## zinc-blende gallium arsenide, Mn-for-Ga substitution, charge -1, spin 5/2, about Td symmetry, nucleus: Ga with 4 As at 2.45 to 2.46 Å, 6.93 Å from the atom with the most spin, mean of 12 alike
DD-PBE0 on HSE06 geometries results
remark: the isotropic part lacks core polarization
isotropic hyperfine parameter a(⁶⁹Ga): 0.70 MHz
b(⁶⁹Ga) (axial hf term, A∥ = a + 2b): 0.05 MHz

## wurtzite gallium nitride, pair made of a Sc-for-Ga substitution and a Mn-for-Ga substitution, charge +1, spin 3/2, about Cs symmetry, nucleus: Ga with 4 N at 1.93 to 2.01 Å, 3.15 Å from the atom with the most spin, mean of 2 alike
r²SCAN on HSE06 geometries results
remark: the isotropic part lacks core polarization; in a test radical the isotropic part was over 25% off the all-electron value
isotropic hyperfine parameter a(⁶⁹Ga): 23.2 MHz
b(⁶⁹Ga) (axial hf term, A∥ = a + 2b): 1.41 MHz

## β-gallium oxide, Te-for-O substitution, charge +1, spin 1/2, on the O site with 3 Ga at a mean 1.91 Å, about Cs symmetry, nucleus: Ga with 3 O at 1.82 to 1.83 Å and 1 Te at 2.51 Å, 2.51 Å from the atom with the most spin
r²SCAN on HSE06 geometries results
remark: this charge is never the stable one; the isotropic part lacks core polarization; in a test radical the isotropic part was over 25% off the all-electron value
isotropic hyperfine parameter a(⁶⁹Ga): -33.4 MHz
b(⁶⁹Ga) (axial hf term, A∥ = a + 2b): -0.81 MHz

## zinc-blende gallium phosphide (No. 216), pair made of a Si-for-Ga substitution and a Si-for-Ga substitution, charge +1, spin 1/2, about C2v symmetry, nucleus: Ga with 4 P at 2.35 to 2.39 Å, 3.78 Å from the atom with the most spin, mean of 4 alike
PBEsol on HSE06 geometries results
remark: the isotropic part lacks core polarization
isotropic hyperfine parameter a(⁶⁹Ga): 19.8 MHz
b(⁶⁹Ga) (axial hf term, A∥ = a + 2b): -0.51 MHz

## bixbyite indium oxide, pair made of a Ga-for-In substitution and a Ga-for-In substitution, charge +1, spin 1/2, on the In site with 6 O at a mean 2.18 Å and the In site with 6 O at a mean 2.19 Å, about C1 symmetry, nucleus: Ga with 6 O at 1.97 to 2.09 Å, part of the defect, 2.08 Å from the atom with the most spin
HSE results
remark: the isotropic part lacks core polarization
isotropic hyperfine parameter a(⁶⁹Ga): -53.4 MHz
b(⁶⁹Ga) (axial hf term, A∥ = a + 2b): 0.73 MHz